{"formula": "low-density amorphous InGaZnO4 (5.24 g/cm³)", "case": "O atom (bonded to 2 In and 1 Ga; 3.77 Å from the defect) at interstitial H (charge -1; as H on metal; nearest metals Ga at 1.6 Å, Ga at 2.5 Å, In at 2.7 Å, Ga at 3.2 Å and Ga at 3.8 Å)", "xc": "HSE06 on r2SCAN geometries", "remark": "such values missed their lab check; a learned potential made the glass; usually not the lowest form at this charge", "C_Q(¹⁷O) [MHz]": 5.64}